First-principles data

We ran the spin-polarised Bethe-Salpeter equation (on G0W0's levels from HSE06) on perovskite YCrO₃ and found that its lowest ligand-field (d→d) transition energy in the Bethe-Salpeter approach is 2.11 eV.